Simulation summary

| Formula | System | Functional | Remark | Result |
|---|---|---|---|---|
| heavily magnesium-doped 4H-SiC (P6_3mc) with 1.56% carbon-site substitution (7.6×10²⁰ cm⁻³) | periodic array of neutral dopants, site beside 4 Si (hexagonal), at the undoped r2SCAN lattice, site symmetry m, no spin-orbit coupling | TASK on r2SCAN geometries | not checked against measurements; another form is close in energy, and other methods may prefer it | calculated mean energy of the lowest minority-spin impurity band in the gap above the valence band edge 1.64 eV; calculated EIB,bottom − EV for the lowest minority-spin impurity band in the gap 1.48 eV; calculated upper edge of the lowest impurity band for minority spin in the forbidden gap relative to the valence-band top 1.71 eV; filling of the lowest minority-spin dopant-induced band in the energy gap 100 %; share on Mg of the lowest minority-spin impurity band in the gap 1 %; contribution from atoms neighbouring the Mg impurity to the lowest-lying minority-spin defect band in the gap 30 % |
| 4H-SiC (P63mc) with Tl on 1.56% of the C sites (7.6×10²⁰ cm⁻³) | periodic array of neutral dopants, site beside 4 Si (hexagonal), at the undoped r2SCAN lattice, site symmetry 3m, no spin-orbit coupling | TASK on r2SCAN geometries | not checked against measurements; another form is close in energy, and other methods may prefer it | calculated mean energy of the lowest minority-spin impurity band in the gap above the valence band edge 1.43 eV; calculated EIB,bottom − EV for the lowest minority-spin impurity band in the gap 1.38 eV; calculated upper edge of the lowest impurity band for minority spin in the forbidden gap relative to the valence-band top 1.46 eV; filling of the lowest minority-spin dopant-induced band in the energy gap 100 %; share on Tl of the lowest minority-spin impurity band in the gap 31 %; contribution from atoms neighbouring the Tl impurity to the lowest-lying minority-spin defect band in the gap 25 % |